First-principles data

CoNiPd2 in #187 was studied in DFT-LDA, where its density of states within about 0.2 eV of the Fermi energy equals 1.415 states/eV per atom, its spin polarization ratio near the Fermi energy equals -78.02 % and its maximum local spin moment equals 1.861 μB.

Within DFT (PBEsol), VTa3B4 in #25 is found to have a density of states within about 0.2 eV of the Fermi energy of 0.240 states/eV per atom.

Sr4Al5La in #123 was studied in SOGGA, where its density of states within about 0.2 eV of the Fermi energy equals 0.606 states/eV per atom.

Y2PtPd3 in #166 was studied in TASK, where its density of states within about 0.2 eV of the Fermi energy equals 0.413 states/eV per atom.

Ta3Ru4Zn in R-3m was studied in r2SCAN+SOC, where its density of states within about 0.2 eV of the Fermi energy equals 0.530 states/eV per atom.

PtCo3Ni in #160 (-1.5% uniaxial strain parallel to [010]) was studied in HSE06 hybrid DFT (remark: doubtful: the cell isn't fully relaxed), where its density of states within about 0.2 eV of the Fermi energy equals 0.348 states/eV per atom, its spin polarization ratio near the Fermi energy equals -25.99 %, its maximum local spin moment equals 2.311 μB, its E(ε) − E(0) equals -8.448 meV per atom and its axial stress under uniaxial loading (tensile positive) equals -0.532 GPa.

K2NbCl2Br4 in C2/m (at 1 GPa) was studied in DFT (PBEsol), where its density of states within about 0.2 eV of the Fermi energy equals 0.919 states/eV per atom.

Hf2VGe2 in #127 was studied in DFT-LDA, where its density of states within about 0.2 eV of the Fermi energy equals 0.533 states/eV per atom.

Within WC, AuCd4 in #87 (in the AuAg4 lattice) is found to have a density of states within about 0.2 eV of the Fermi energy of 0.283 states/eV per atom.

Within rSCAN, zinc blende CoN is found to have a density of states within about 0.2 eV of the Fermi energy of 0.724 states/eV per atom and an average v_F of 4.945 10⁵ m/s.

Within r2SCAN+SOC, ScRhSnAl4 in P4/mmm is found to have a density of states within about 0.2 eV of the Fermi energy of 0.297 states/eV per atom.

Within DFT (PBEsol), LaIrIn2 in #63 is found to have a density of states within about 0.2 eV of the Fermi energy of 0.592 states/eV per atom.

Within vdW-DF-C09, 211 MAX phase Ti2AlC (+4.5% (10-10) biaxial strain, out-of-plane dimension fixed) is found to have a density of states within about 0.2 eV of the Fermi energy of 0.360 states/eV per atom.

Within mBEEF, WRh7 in Fm-3m is found to have a density of states within about 0.2 eV of the Fermi energy of 0.775 states/eV per atom.

Within DFT-LDA, L12 Pt3Ag in Pm-3m (remark: doubtful) is found to have a density of states within about 0.2 eV of the Fermi energy of 0.949 states/eV per atom.

Ta in #227 was studied in HSEsol, where its density of states within about 0.2 eV of the Fermi energy equals 0.612 states/eV per atom.

Ru5RhPt2 in #156 was studied in mBEEF, where its density of states within about 0.2 eV of the Fermi energy equals 0.996 states/eV per atom.

Cu7Pd2 in P-31m was studied in DFT (PBEsol), where its density of states within about 0.2 eV of the Fermi energy equals 0.366 states/eV per atom.

Within HSE06 hybrid DFT, Ti3Al in #223 (remark: doubtful) is found to have a density of states within about 0.2 eV of the Fermi energy of 1.086 states/eV per atom.

Within HSE06 hybrid DFT, Mn2MoN in #160 ((11-20) biaxial strain, ε = -2%) is found to have a density of states within about 0.2 eV of the Fermi energy of 0.444 states/eV per atom, a spin polarization ratio near the Fermi energy of -7.80 % and a maximum local spin moment of 2.917 μB.

FeCo3Ge in #63 (at 6 GPa) was studied in r2SCAN+rVV10, where its density of states within about 0.2 eV of the Fermi energy equals 0.528 states/eV per atom, its spin polarization ratio near the Fermi energy equals -37.08 % and its maximum local spin moment equals 3.002 μB.

Within vdW-DF2, WGe2 in P6222 is found to have a density of states within about 0.2 eV of the Fermi energy of 0.362 states/eV per atom.

Pt2Cu3Au3 in #10 was studied in WC+SOC, where its density of states within about 0.2 eV of the Fermi energy equals 0.422 states/eV per atom.

Ni2In-type MnFeGe (+2% uniaxial strain parallel to [1-100]) was studied in DFT (PBEsol), where its density of states within about 0.2 eV of the Fermi energy equals 0.756 states/eV per atom, its spin polarization ratio near the Fermi energy equals 1.29 %, its maximum local spin moment equals 2.213 μB, its E(ε) − E(0) equals 2.894 meV per atom and its axial stress under uniaxial loading (tensile positive) equals 3.725 GPa.

Within OFR2, Nb3Au2 in #139 (-1.5% uniaxial strain parallel to [001]) is found to have a density of states within about 0.2 eV of the Fermi energy of 0.658 states/eV per atom, an E(ε) − E(0) of 2.721 meV per atom and an axial stress under uniaxial loading (tensile positive) of -3.264 GPa.

Within rev-vdW-DF2, AsS in #194 (at 4.5 GPa) is found to have a density of states within about 0.2 eV of the Fermi energy of 0.454 states/eV per atom and an enthalpy with the C2/c phase taken as zero of 240.1 meV per atom.

Sc2RuNi in #123 was studied in HSE06 hybrid DFT, where its density of states within about 0.2 eV of the Fermi energy equals 0.309 states/eV per atom, its average v_F equals 5.574 10⁵ m/s, its Hill shear modulus equals 67.55 GPa, its Young's modulus (Voigt–Reuss–Hill average) equals 173.1 GPa, its elastic stiffness coefficient c11 equals 259.2 GPa and its elastic stiffness coefficient c12 equals 77.06 GPa.

TiTaCo6 in Fm-3m was studied in DFT (PBEsol), where its density of states within about 0.2 eV of the Fermi energy equals 1.165 states/eV per atom, its Hill shear modulus equals 136.7 GPa, its Young's modulus (Voigt–Reuss–Hill average) equals 348.4 GPa, its elastic stiffness coefficient c11 equals 374.4 GPa, its elastic stiffness coefficient c12 equals 198.6 GPa and its elastic stiffness coefficient c44 equals 183.8 GPa.

Within r2SCAN meta-GGA, FeZn6 in Fm-3m is found to have a density of states within about 0.2 eV of the Fermi energy of 0.279 states/eV per atom and a spin polarization ratio near the Fermi energy of 22.53 %.

Within rMS-RPBEl, FeCo7 in #47 is found to have a density of states within about 0.2 eV of the Fermi energy of 0.632 states/eV per atom, a spin polarization ratio near the Fermi energy of -55.22 % and a maximum local spin moment of 2.737 μB.

Within PBEsol+SOC, ordered LuTe0.5S0.5 in #166 is found to have a density of states within about 0.2 eV of the Fermi energy of 0.351 states/eV per atom.

Pb2GeZnTe4 in #65 was studied in HSE06 hybrid DFT, where its density of states within about 0.2 eV of the Fermi energy equals 0.038 states/eV per atom.